DFT results

In the lab, Ir2Si (Pnma) shows a density of 17.066 g/cm³ (X-ray). Within DFT (r2SCAN), Ir2Si (Fm-3m) is found to have a density of 15.53 g/cm³, an energy above competing phases of 30 meV/atom, a cohesive energy of 6.82 eV/atom and a states at Fermi level of 0.79 per eV per atom.

Within DFT (r2SCAN), ordered Ga1.5Al0.5O3 (P-1) is found to have a formation energy of -2.4 eV per atom.

ScAlF6 (R-3) was studied in DFT (r2SCAN), where its volume equals 13 Å³ per atom.

Hf3CeO8 (P-1) was studied in hybrid DFT (HSE06), where its electronic permittivity equals 4.54, its lowest optical vibration at Γ equals 68 cm⁻¹ and its highest vibration at Γ, with the longitudinal shift equals 769 cm⁻¹.

Within DFT (r2SCAN), rock-salt LuTe (Fm-3m) is found to have a net magnetic moment of 0.0 μB per atom.

MgHf2N3 (P63/mmc) was studied in DFT (r2SCAN), where its width of the hyperbolic range of photon energy equals 0.20 eV, its chroma C* equals 17, its lightness L* equals 43, its redness a* equals 8, its yellowness b* equals -15 and its least plasma energy over polarisations equals 2.56 eV.

Within DFT-LDA, MoInS2 (P-6m2) is found to have a density of 5.98 g/cm³, an energy above competing phases of 53 meV/atom and a states at Fermi level of 0.36 per eV per atom.

Within DFT (r2SCAN), RaAu (Pm-3m) is found to have a density of 10.18 g/cm³, a cohesive energy of 3.10 eV/atom and a states at Fermi level of 0.88 per eV per atom.

Within hybrid DFT (HSE06), RbAlTe2 (I4/mcm) is found to have a theoretical band gap of 2.6 eV.

Pb2TeI2 (R-3m) was studied in r2SCAN+rVV10, where its density equals 6.76 g/cm³, its energy above competing phases equals 8 meV/atom and its cohesive energy equals 2.95 eV/atom.

Within DFT (r2SCAN), InCa2TeO6 (P21/c) is found to have a volume of 13 Å³ per atom.

Ni2AsSe (P-6m2) was studied in DFT (r2SCAN), where its net magnetic moment equals 0.0 μB per atom.

Al4La4Ge6Si12O13 (Immm) was studied in DFT (r2SCAN), where its density equals 4.47 g/cm³, its energy above competing phases equals 68 meV/atom and its cohesive energy equals 5.66 eV/atom.

WTe (P63/m) was studied in r2SCAN+rVV10, where its volume equals 27 Å³ per atom.

CoPd3 (Pm-3m) was studied in DFT (r2SCAN), where its density equals 11.01 g/cm³, its energy above competing phases equals 30 meV/atom and its cohesive energy equals 4.23 eV/atom.

Ba3Nb5O14N (Cm) was studied in r2SCANh, where its volume equals 14 Å³ per atom.